orthorhombic In2AlN3 (Cmc2_1, No. 36), -1% uniaxial deformation along [010] by DFT-PBEsol -> energy relative to the unstrained cell 0.919 meV/atom, uniaxial stress, positive in tension -1.944 GPa
BiInSe3, sheet, under an in-plane biaxial strain of +1.5% by DFT-PBEsol (remark: doubtful) -> electron affinity 4.82 eV